| Compound | System | Method | Remark | log10 of the relative uptake rate on Co(0001) versus SiO2 at 250 °C |
|---|---|---|---|---|
| bare Co(0001) vs. a-SiO2 (4.1 OH/nm²) | initial uptake of HfCl4 after the inhibitor ethanol (100 Pa; a layer with a one-molecule gap in each cell wherever it stays), P_prec = 10 Pa | transition-state theory on r²SCAN+rVV10 (no better than guessing on published processes) | this method missed its lab check on sticking probabilities; first steps on ideal surfaces, not a film's selectivity; one patch of a glass that a learned potential made; the slab has a lower form; this approach missed its lab check on selectivity; uptake on Co(0001) is rough | -4.6 |